Computed values

Q: What does HSEsol give for a Pb4CaS5(001) slab (space group Immm) (10.4 Å thin film)?
A: The calculated E_gap is 1.16 eV.

Task: estimate the r²SCAN+D3(BJ) result for Br substituting for Te in MoSTe (space group P-6m2) (1 in 8).
Answer: cell length a 3.331 Å, unit-cell edge length c 13.13 Å, average distance from the impurity site to the 3 nearest atoms 2.577 Å and volume change per atom -1.279 %

Q: What does r2SCAN give for a CaBa2S3(100) slab (space group Immm) (4.3 Å thin film)?
A: The E_vac − E_CBM is 1.44 eV.

Task: estimate the PBEsol result for a MnTa(110) slab (space group Pm-3m) (6.4 Å thin film).
Answer: surface energy per unit area 3.22 J/m²

Q: What does HSE06 give for the (10-10) surface of Ti3Cu4Ge2 (space group P-62m) (5.3 Å film)?
A: The calculated E_gap is 0.00 eV.

Task: estimate the vdW-DF2 result for Ni5Pd (space group P-3m1).
Answer: net magnetic moment μ 0.58 μ_B/atom

Q: What does HSE06 give for ScYAsBi (space group R3m)?
A: The V/N is 25.6 A^3/atom.

Q: What does r2SCAN give for Ba2In6Sn (space group P-3m1)?
A: The calculated E_gap is 0.00 eV.

Task: estimate the HSE06 result for N at the O position (site 2 of 6) in TaScMgO5 (space group Amm2) (1 in every 30 substituted).
Answer: cell length a 10.23 Å, unit-cell parameter b 3.885 Å, unit-cell edge length c 10.18 Å, average distance from the impurity site to the 4 nearest atoms 2.215 Å and volume change per atom 0.498 %

Q: What does HSE12 give for Zr2RuGa3 (space group P63/mmc)?
A: The DOS within ~0.4 eV of E_F is 0.476 states/eV per atom.

Task: estimate the r2SCAN result for the (110) surface of Ta3V (space group Fm-3m) (6.8 Å film).
Answer: workfunction 4.86 eV

Q: What does HSE06 give for a (110) film of PbZrF6 (about 9 Å thick, with Br for the outermost F)?
A: The ionization potential (IP) is 7.91 eV.

Task: estimate the LDA result for a (10-10) slab of AlCu5 (thickness ≈ 8 Å, indexed as {11-20} in the underlying hexagonal cell).
Answer: DOS within ~0.2 eV of E_F 0.333 states/eV per atom

Q: What does HSE06+D3 give for a free-standing 2D crystal of ordered GaTe0.25S0.75 (space group Cm) (layer count 1)?
A: The cleavage energy E_cl is 0.19 J/m².

Task: estimate the r²SCAN+SOC result for a GaNbZr(100) slab (space group I4/mmm) (7.6 Å thin film) (remark: doubtful: it includes the strain energy of another functional's geometry).
Answer: surface energy per unit area 2.22 J/m²

Task: estimate the PBEsol result for a neutral Li vacancy defect in GaZn2LiO4 (space group I-42m) (32-atom host supercell).
Answer: net spin magnetic moment per cell 1 μB and largest atomic spin magnetic moment 0.155 μB